monoclinic BiI2Cl (C2/m) by r2SCAN+rVV10 → NN Bi–Cl separation 2.76 Å, NN Bi–I separation 3.06 Å
monoclinic BaAgMgF7 (P2_1/c) by DFT (r2SCAN) → Ag 4d orbital occupancy per atom 8.9, normalized first moment of the occupied Ag 4d projected density of states about the VBM -3.49 eV, Ba 5p orbital occupancy per atom 6.0, normalized first moment of the occupied Ba 5p projected density of states about the VBM -9.03 eV, F 2p orbital occupancy per atom 5.7, normalized first moment of the occupied F 2p projected density of states about the VBM -2.19 eV
rhombohedral Rb2K2ZnP2 (R-3m) by r2SCAN+rVV10 → K quadrupolar coupling constant CQ (absolute value) 4.73 MHz, max. NQR freq. (K) 2.37 MHz, zz component of the Zn electric-field-gradient tensor in its principal axis system -17.0 ×10²¹ V/m², η of the EFG at Zn 0.00, Zn quadrupolar coupling constant CQ (absolute value) 50.2 MHz, max. NQR freq. (Zn) 15.1 MHz
BaCoGa2 (Cmcm) by DFT (r2SCAN) → elastic stiffness constant C11 104 GPa, elastic stiffness constant C12 20.7 GPa, elastic stiffness constant C13 40.7 GPa, elastic stiffness constant C22 73.6 GPa, elastic stiffness constant C23 22.5 GPa, elastic stiffness constant C33 96.8 GPa
monoclinic Ba2PbPaS6 (P2_1/c) by r2SCAN+rVV10 → computed energy gap 0.00 eV
tetragonal ordered Hf2Ge0.5Si0.5 (I422) by DFT (r2SCAN) → ⟨V_Bader⟩(Hf) 17.8 Å³, ⟨V_Bader⟩(Ge) 21.0 Å³, ⟨V_Bader⟩(Si) 20.8 Å³
orthorhombic Ru2Si3 (Pbcn) by DFT (r2SCAN) → G 128 GPa, Young modulus 321 GPa, Poisson's ratio (μ) 0.25, density 6.93 g/cm^3, inverse volume compressibility 216 GPa, universal anisotropy index A^U 0.08; vs observed: density = 6.96 g/cm³ (orthorhombic, X-ray density)
orthorhombic Ca3Zn4 (Cmcm) by DFT (r2SCAN) → optical reflectivity R at 450 nm 55 %, optical reflectivity R at 550 nm 65 %, optical reflectivity R at 633 nm 69 %, optical reflectivity R at 650 nm 69 %
orthorhombic NiIr2Pt (Pmm2) by DFT (r2SCAN) → real dielectric function ε1(633 nm) -26, imaginary part of the relative permittivity at 633 nm 34
orthorhombic LaAg2SbSe4 (Imma) by r2SCAN+rVV10 → volume per atom 24.9 Å³/atom
triclinic Cs3TmF6 (P-1) by hybrid DFT (HSE06) (remark: 4f levels left out) → computed energy gap 8.18 eV
tetragonal Ca2Cu3AgGa4 (P-4m2) by DFT (r2SCAN) → ρλ along the worst axis 13.8 ×10⁻¹⁶ Ω m²
chalcopyrite MgSnP2 by DFT (r2SCAN) → ⟨V_Bader⟩(Mg) 6.9 Å³, ⟨V_Bader⟩(Sn) 22.4 Å³, ⟨V_Bader⟩(P) 35.4 Å³
orthorhombic Y2Cu5Zn5 (Pmmm) by DFT (r2SCAN) → ρλ along the worst axis 12.7 ×10⁻¹⁶ Ω m²
CmH2Br (R-3m) by r2SCAN+rVV10 → ⟨q_Bader⟩(Cm) 1.81 e, Bader partial charge averaged over H sites -0.59 e, Bader partial charge averaged over Br sites -0.62 e
monoclinic Y4GeAs2Se (P2/m) by DFT (r2SCAN) → NN Y–As separation 2.87 Å, NN Y–Ge separation 2.89 Å, NN Y–Se separation 2.94 Å
monoclinic TaVFe2Sb2 (Pm) by DFT (r2SCAN) → computed minimum direct band gap 0.31 eV, computed band gap with SOC 0.15 eV
monoclinic CaYCuSe3 (P2_1/m) by DFT (r2SCAN) → E_above_hull 6 meV/atom, cohesive energy Ec 4.68 eV/atom, density 4.95 g/cm^3
MgScVS4 (Imma) by DFT (r2SCAN) → electron m* (∥ c) 0.95 m_0, electron effective mass along a 1.2 m_0, electron effective mass me* along the b direction 1.5 m_0
Ca2BiNbO6 (Cmc21) by DFT (r2SCAN) → elastic stiffness constant C44 27.7 GPa, elastic stiffness constant C55 26.9 GPa, elastic stiffness constant C66 9.6 GPa
orthorhombic Ni2Rh (Cmcm) by DFT (r2SCAN) (remark: metallic, and in good metals electrons carry most of the heat) → K/G 2.14, longitudinal sound velocity 6.00 km/s, shear-wave speed cs 3.22 km/s, average elastic wave velocity vm 3.59 km/s, θD 469 K, lower limit of lattice thermal conductivity 1.3 W/m-K
tetragonal Sr4MnP4 (P4_2/nmc) by r2SCAN+rVV10 (remark: metallic, and in good metals electrons carry most of the heat) → K/G 1.89, longitudinal sound velocity 4.90 km/s, shear-wave speed cs 2.73 km/s, average elastic wave velocity vm 3.04 km/s, θD 302 K, lower limit of lattice thermal conductivity 0.64 W/m-K
Hf5Si3 (I4/mcm) by DFT (r2SCAN) → enthalpy of formation -0.74 eV/atom; vs observed: Hf5Si3 (P63/mcm): formation enthalpy = -559 kJ/mol, or -0.724 eV/atom (298 K)
tetragonal As2O3 (P4_2/n) by r2SCAN+rVV10 → electron density-of-states effective mass 1.6 m_0, conduction-band effective DOS at 300 K 5.1e+19 cm^-3, spacing of the two lowest CBs 0.00 eV, effective mass (holes) 3.5 m_0, mh* (DOS) 7.9 m_0, VB effective density of states at 300 K 5.6e+20 cm^-3